Simulation summary

formula & symmetry & theory & calculated E$_{gap}$ [eV] & measured \\
\hline
Mn$_2$Se$_5$ThTl$_2$ & C2/m, #12 & HSE06 & 2.2 & - \\
tin(II) tungstate & Cc, #9 & DD-r2SCANH with spin-orbit coupling & 2.0 & SnWO4 (β, cubic, P213): band gap 2.6 eV \\
CeLaO$_6$Ta & P321, #150 & r²SCAN & 2.4 & - \\
InAlSb2 & P3m1 & HSE06 & 1.1 & - \\
FeSi-type RhSn & - & r²SCAN & 0.0 & - \\
tetragonal calcium disilicide & - & r2SCAN+rVV10 & 0.0 & band gap 0 eV (α-ThSi2 type, a metal, no gap) \\
C$_3$Co$_2$N$_6$ & R$\bar{3}$c, #167 & HSE06 & 2.6 & - \\
KSbSn$_3$Te$_5$ & R3m, #160 & HSE06 & 0.4 & - \\